## CsKMg2F6 (space group Fm-3m)
vdW-DF-C09 results
longitudinal wave speed cL in a polycrystal: 6.045 km/s
shear sound speed (polycrystalline): 3.579 km/s
θD from elastic constants: 490.6 K